DFT results

PBEsol gives epsilon-Fe2N-type W2C a density of states within about 0.4 eV of the Fermi level of 0.547 states/eV per atom.

HSE06 gives a neutral Ni vacancy (V(Ni)) in Ni2Al9 [P21/c] (44-atom host supercell) a density of states within about 0.4 eV of the Fermi level of 0.279 states/eV per atom.

r2SCAN predicts that an Al substitutional on Ge (Al(Ge)) (site 2 of 6) in Sn3Ge6Si [Cm] (1 out of 18) has a density of states within about 0.4 eV of the Fermi level of 0.148 states/eV per atom.

HSEsol predicts that Mn5Si3-type Y5Si3 has a density of states within about 0.4 eV of the Fermi level of 0.449 states/eV per atom.

r2SCAN predicts that Mg2HfZrSb4 [P2/m] has a density of states within about 0.4 eV of the Fermi level of 0.274 states/eV per atom.

LDA gives a Ni substitutional on Cu (Ni(Cu)) in HfCu4Al [F-43m] (1 out of 16) a density of states within about 0.4 eV of the Fermi level of 0.410 states/eV per atom.

r2SCAN predicts that SrIrCuO5 [C2/c] has a density of states within about 0.4 eV of the Fermi level of 0.528 states/eV per atom, a spin polarisation near the Fermi level of 8.96 % and a largest spin moment on one atom of 0.550 μB.

PBEsol predicts that PtPd [P-6m2] has a density of states within about 0.4 eV of the Fermi level of 1.725 states/eV per atom.

BLYP predicts that Y4CSeS2 [P2/m] has a density of states within about 0.4 eV of the Fermi level of 0.300 states/eV per atom.

rVV10 gives NbPdTe2 [P21/c] a density of states within about 0.4 eV of the Fermi level of 0.528 states/eV per atom, a shear modulus (Hill average) of 16.42 GPa, a Young's modulus (Hill average) of 43.67 GPa and a Poisson's ratio (Hill average) of 0.329.

r2SCAN gives a neutral H interstitial defect (H(i)) in La2Pd3Ga4Sn [P-4m2] (30-atom host supercell) a density of states within about 0.4 eV of the Fermi level of 0.470 states/eV per atom.

HSE06 predicts that a Sr substitutional on Ce (Sr(Ce)) in Mg2CeSi2 [P4/mmm] (with 25% strontium) has a density of states within about 0.4 eV of the Fermi level of 0.258 states/eV per atom, a spin polarisation near the Fermi level of -1.86 %, a net spin moment of the cell of 2.938 μB and a largest spin moment on one atom of 0.992 μB.

r2SCAN+rVV10 predicts that a neutral O vacancy (V(O)) (3-fold site) in SiBi3O7 [P63] (44-atom host supercell) has a density of states within about 0.4 eV of the Fermi level of 0.304 states/eV per atom.

HSE06 predicts that a neutral Sr vacancy (V(Sr)) in Sr2Ag4SbAs3 [P-4m2] (30-atom host supercell) has a density of states within about 0.4 eV of the Fermi level of 0.267 states/eV per atom.

MS-B86bl gives Ba5V5O14 [P-3m1] a density of states within about 0.4 eV of the Fermi level of 0.257 states/eV per atom, a spin polarisation near the Fermi level of 96.49 % and a largest spin moment on one atom of 2.030 μB.

r2SCAN gives a Sn substitutional on Nb (Sn(Nb)) (site 2 of 2) in Ti2WNb2C5 [R3m] (1 out of 8) (remark: doubtful: the cells may differ in a second way, such as a distortion that only some of them made, so their differences needn't come from the stated change) a density of states within about 0.4 eV of the Fermi level of 0.296 states/eV per atom.

TM gives Rb2TiF5 [P4/mmm] a density of states within about 0.4 eV of the Fermi level of 0.277 states/eV per atom, a spin polarisation near the Fermi level of 99.96 % and a largest spin moment on one atom of 0.884 μB.

PBEsol predicts that Ti2Pt9In [P4/mmm] has a density of states within about 0.4 eV of the Fermi level of 0.409 states/eV per atom.

PBEsol predicts that a neutral Ni vacancy (V(Ni)) (site 1 of 3) in Ni3Au3InSn5 [P3m1] (36-atom host supercell) has a density of states within about 0.4 eV of the Fermi level of 0.449 states/eV per atom.

WC predicts that BaAuAl6 [P4/mmm] has a density of states within about 0.4 eV of the Fermi level of 0.262 states/eV per atom.

PBEsol predicts that CuPd5AuSn [Amm2] has a density of states within about 0.4 eV of the Fermi level of 0.524 states/eV per atom and an energy of mixing from Cu6AuSn and Pd6AuSn in the P-6m2 structure of -44.65 meV/atom.

BEEF-vdW predicts that Sc10Sb5As3Se2 [Pm] has a density of states within about 0.4 eV of the Fermi level of 0.334 states/eV per atom.

PBEsol gives a F substitutional on O (F(O)) in BaVO2H [Pmmm] (1 out of 12) (remark: doubtful) a density of states within about 0.4 eV of the Fermi level of 0.397 states/eV per atom, a spin polarisation near the Fermi level of 40.00 %, a net spin moment of the cell of 8.488 μB and a largest spin moment on one atom of 1.548 μB.

r2SCAN predicts that neutral antisite B on the Fe sublattice (B(Fe)) (next to 4 B, 1 Co, 3 Fe and 7 Ni) in Fe4CoNi3B4 [Amm2] (36-atom host supercell) has a density of states within about 0.4 eV of the Fermi level of 0.581 states/eV per atom, a spin polarisation near the Fermi level of -48.02 %, a net spin moment of the cell of 30.71 μB and a largest spin moment on one atom of 2.507 μB.